First-principles data

Crystal	Space group	Method	Result
KSnBi	P6$_{3}$mc, No. 186	r2SCAN+rVV10	field gradient Vzz (K) -0.56 ×10²¹ V/m²; field gradient's asymmetry (K) 0.00; quadrupole coupling size (K) 0.822 MHz; highest NQR line (K) 0.411 MHz; field gradient Vzz (Sn) -13.9 ×10²¹ V/m²; field gradient's asymmetry (Sn) 0.00
juangodoyite Na$_{2}$Cu(CO$_{3}$)$_{2}$	-	r2SCAN+U	field gradient Vzz (Na) 0.65 ×10²¹ V/m²; field gradient's asymmetry (Na) 0.69; quadrupole coupling size (Na) 1.63 MHz; highest NQR line (Na) 0.875 MHz; field gradient Vzz (Cu) -8.61 ×10²¹ V/m²; field gradient's asymmetry (Cu) 0.18
H$_{9}$Si$_{3}$N	P$\bar{1}$, No. 2	r2SCAN+rVV10	field gradient Vzz (N) -4.81 ×10²¹ V/m²; field gradient's asymmetry (N) 0.01; quadrupole coupling size (N) 2.38 MHz; highest NQR line (N) 1.79 MHz
K$_{2}$Cd$_{3}$Br$_{8}$	C2/m, No. 12	r2SCAN+rVV10	field gradient Vzz (K) -1.36 ×10²¹ V/m²; field gradient's asymmetry (K) 0.15; quadrupole coupling size (K) 1.98 MHz; highest NQR line (K) 0.995 MHz
MgAg$_{3}$Ga$_{7}$	P3m1, No. 156	r2SCAN meta-GGA	field gradient Vzz (Mg) -0.84 ×10²¹ V/m²; field gradient's asymmetry (Mg) 0.00; quadrupole coupling size (Mg) 4.06 MHz; highest NQR line (Mg) 1.22 MHz; field gradient Vzz (Ag) -2.77 ×10²¹ V/m²; field gradient's asymmetry (Ag) 0.68
Ce$_{2}$Tc$_{2}$Si$_{2}$C	C2/m, No. 12	r2SCAN meta-GGA	field gradient Vzz (C) -3.08 ×10²¹ V/m²; field gradient's asymmetry (C) 0.39
CaPd$_{6}$In$_{6}$	Immm, No. 71	r2SCAN meta-GGA	field gradient Vzz (Ca) -1.17 ×10²¹ V/m²; field gradient's asymmetry (Ca) 0.14; quadrupole coupling size (Ca) 1.15 MHz; highest NQR line (Ca) 0.247 MHz
PuSeS	P2$_{1}$/c, No. 14	r2SCAN meta-GGA	field gradient Vzz (Se) 34.8 ×10²¹ V/m²; field gradient's asymmetry (Se) 0.34; field gradient Vzz (S) -2.68 ×10²¹ V/m²; field gradient's asymmetry (S) 0.36; quadrupole coupling size (S) 4.50 MHz; highest NQR line (S) 2.30 MHz